Compound & Symmetry & Case & Theory & Remark & Result \\
\hline
Zr$_6$FeNi & I4/mmm & - & MACE-MPA-0 (machine-learned potential) & - & volume per atom 19.6 Å^3/atom \\
C$_6$H$_4$BrN$_3$ & Fdd2 & - & rVV10 & - & volume per atom 11.9 Å^3/atom \\
Bi2TeI & R-3m & -2.4% biaxial strain in the (0001) plane, other dimensions held & r²SCAN+D3(BJ) & - & calculated energy band gap 0.21 eV \\
Sc$_2$TaNbN$_4$O$_2$ & Pm & - & MACE-MPA-0 (machine-learned potential) & without LO-TO splitting & ω$_{max}$(Γ) 730 cm^-1 \\
C$_2$BiO$_3$ & C2/m & - & MVS & - & directionally averaged hole effective mass (harmonic mean) 0.669 mₑ \\
Ti$_2$NbSb & Ama2 & -1.5% biaxial strain in the (001) plane & DFT-r2SCAN & - & volume per atom 17.7 Å^3/atom \\
NiGe & P2$_1$3 & +2% uniaxial strain along [111] & OFR2 & doubtful: the average over energy may be far from the value at the Fermi level itself, and can even change the other way & mean density of states in a window of roughly ±0.2 eV centred on E$_F$ 0.421 states/eV per atom \\
Ag$_2$HfSO$_6$ & Fm$\bar{3}$m & at 10 GPa & LAK & doubtful & directionally averaged hole effective mass (harmonic mean) 3.803 mₑ \\
Ca2MgO2I2 & C2/m & - & SevenNet-0 (machine-learned potential) & - & min. optical phonon freq. at Γ (imag. as negative) 51.21 cm^-1 \\
In$_2$Al$_4$N$_3$P$_3$ & Cm & - & MACE-MPA-0 (machine-learned potential) & - & min. optical phonon freq. at Γ (imag. as negative) 53.94 cm^-1 \\
Ru3Mo4 & I4/mmm & on the lattice of W3Mo4 & vdW-DF-cx & - & mean density of states in a window of roughly ±0.2 eV centred on E$_F$ 1.257 states/eV per atom \\
Na2ScTiO4 & P2/m & +2.4% biaxial strain in the (001) plane, other dimensions held & DFT-r2SCAN & - & magnetic moment 0.12 μB per atom \\